Calculated properties

[DFT (r2SCAN)] Y2Ni4CuAs3 in P-4m2, neutral Ni vacancy (site 2 of 3), 30-atom cell, from the pure elements: formation enthalpy = 0.5 eV
[r²SCAN+SOC] AlAsIn2Sb2 in No. 6, In_Al^0 (next to 2 As and 2 Sb), 24-atom supercell, referenced to the pure elements (remark: doubtful: it includes the strain energy of another functional's geometry): formation enthalpy = 0.1 eV